Calculated properties

crystal, space group, system, method, result
hexagonal Ti2Mn3Si, "P63/mmc, #194", -, DFT-r2SCAN, unit-cell parameter a 4.727 Å; unit-cell edge length c 7.779 Å
alpha-nickel molybdate, "C2/m, #12", "Ir replacing Mo (site 2 of 2), 1 of 4 replaced", DFT-r2SCAN, "unit-cell parameter a 9.540 Å; lattice constant b 8.647 Å; unit-cell edge length c 7.694 Å; doped-site bond distance d_avg, averaged over the 4 nearest neighbours 1.886 Å; per-atom volume change ΔV/V0 -0.633 %"